cubic BN (F-43m) doped with C on 6.25% of the N sites (5.3×10²¹ cm⁻³), non-SOC calculation, ordered array of neutral impurities, host at its undoped r2SCAN lattice constants | HSE06 on r2SCAN geometries (remark: not checked against measurements) | Fermi level position below the VBM in a rigid-band model of the undoped host with the same number of holes 0.521 eV | Fermi-level density of states N(EF) for the same number of holes in rigid host bands 1.6e+22 per eV per cm³
GaAlAs2 (P-4m2) doped with cadmium to 6.8×10²⁰ cm⁻³ (6.25% of the gallium sites), ordered-alloy model without spin-orbit coupling, periodic arrangement of neutral dopant atoms, undoped bulk r2SCAN cell dimensions | LAK on r2SCAN geometries (remark: not checked against measurements) | VBM position above EF in the charged, jellium-compensated undoped cell with the same hole count 0.185 eV
2H-phase WSe2 (P63/mmc) with 1% Sb-for-Se substitution (dopant concentration 3.2×10²⁰ cm⁻³), periodically doped bulk layered solid, neutral dopants, cell held at the pristine r2SCAN+rVV10 size and shape, no spin-orbit interaction | r2SCAN on r2SCAN+rVV10 geometries (remark: not checked against measurements; the sampled k-points may miss some valleys) | distance of EF below the VB edge 0.182 eV | EC − EF 1.293 eV
Hg-doped InP (F-43m, 3.1×10²⁰ cm⁻³, 1.56% of In sites substituted), ordered doping with neutral centers, lattice parameters constrained to undoped r2SCAN+rVV10 values, excluding spin-orbit coupling | TASK on r2SCAN geometries (remark: not checked against measurements) | distance of EF below the VB edge 0.109 eV | EC − EF 1.852 eV